Calculated properties

Formula & Symmetry & System & Method & Strain perpendicular to the (0001) plane [%] \\
\hline
h-BN & P63/mmc & -2.4% biaxial strain in the (0001) plane & r2SCAN+rVV10 & 0.009 \\
HfSeTe & P3m1 & +2% biaxial strain in the (0001) plane & r2SCAN+D3(BJ) & -0.941 \\
cesium indium bromide CsInBr₂ & R3̄m, rhombohedral & ε_biax = +2.25% in the (0001) plane & r²SCAN & -3.650 \\
cesium yttrium tin chloride CsYSnCl₆ & P312, trigonal & ε_biax = -2.25% in the (0001) plane & r²SCAN & 3.826 \\
Ge5SnS5Te & P3m1 & -3.6% biaxial strain in the (0001) plane & rVV10 & 5.595 \\
Pb5Se4Te & R-3m & +1% biaxial strain in the (0001) plane & HSE & -1.010 \\
Hf₃S₂Se₃Te & P3m1, trigonal & ε_biax = -0.8% in the (0001) plane & r2SCAN+D3(BJ) & 0.336 \\
HgZnSSe & P3m1, trigonal & ε_biax = +3% in the (0001) plane & r²SCAN & -2.044 \\
Y₂CN₂O₂ & P3̄m1, trigonal & ε_biax = +1.5% in the (0001) plane & r²SCAN & -1.059 \\
BaCO₃ & R3m, rhombohedral & ε_biax = -0.5% in the (0001) plane & HSE & 0.816 \\
ZnCd4S2Se3 & R3m & +1% biaxial strain in the (0001) plane & HSE & -0.774 \\
GeSn₆C & P3m1, trigonal & ε_biax = +1.2% in the (0001) plane & r²SCAN & -0.576 \\
ScGeSbTe₄ & R3m, rhombohedral & ε_biax = -1.5% in the (0001) plane & r2SCAN+rVV10 & 1.598 \\
NiRhF6 & R-3 & -1.2% biaxial strain in the (0001) plane & r²SCAN & 0.942 \\
YbHgSn & P63mc & +1% biaxial strain in the (0001) plane & r²SCAN & -0.775 \\
strontium aluminum carbide SrAl₂C₂ & P3̄m1, trigonal & ε_biax = +2.4% in the (0001) plane & r²SCAN & -0.837 \\
Co2PdSn4 & R-3m & +1.5% biaxial strain in the (0001) plane & r²SCAN & -1.275 \\
barium iridium palladium oxide BaIrPdO₆ & P312, trigonal & ε_biax = -1.6% in the (0001) plane & r²SCAN & 1.804 \\
Pt₃SeS₃Te₂ & P3m1, trigonal & ε_biax = -2.4% in the (0001) plane & r2SCAN+D3(BJ) & 5.723 \\
In₂Ga₂Sb₃As & P3m1, trigonal & ε_biax = +1.5% in the (0001) plane & r²SCAN & -0.652 \\
platinum sulfide PtS₂ & R3̄m, rhombohedral & ε_biax = -2.4% in the (0001) plane & rev-vdW-DF2 & 3.973 \\
InGeTe₂ & R3̄m, rhombohedral & ε_biax = +1.5% in the (0001) plane & GGA-PBEsol & -1.932 \\
VCoGe & P63/mmc & -1.6% biaxial strain in the (0001) plane & r²SCAN & 1.528 \\
silver aluminum sulfide AgAlS₂ & P3m1, trigonal & ε_biax = -1.5% in the (0001) plane & r²SCAN & 0.785 \\
Ga₃AlN₃P & R3m, rhombohedral & ε_biax = +2% in the (0001) plane & r²SCAN & -0.876 \\
titanium tin sulfide TiSnS₄ & P3m1, trigonal & ε_biax = -1% in the (0001) plane & r2SCAN+D3(BJ) & 0.570 \\
ScPt₂Zn₃ intermetallic & P6/mmm, hexagonal & ε_biax = -0.5% in the (0001) plane & r²SCAN & 0.353 \\
Hg2Zn4S5Se & R3m & +2% biaxial strain in the (0001) plane & HSE & -1.367 \\
strontium calcium arsenide SrCa₂As₂ & P3̄m1, trigonal & ε_biax = +2.4% in the (0001) plane & r²SCAN & -2.852 \\
cadmium mercury sulfide CdHgS₂ & P3m1, trigonal & ε_biax = +2.4% in the (0001) plane & GGA-PBEsol & -2.234 \\
MgCd₃SSe₃ & R3m, rhombohedral & ε_biax = -1% in the (0001) plane & HSE & 0.831 \\
titanium telluride TiTe₂ & P6₃mc, hexagonal & ε_biax = +3% in the (0001) plane & r2SCAN+D3(BJ) & -2.251 \\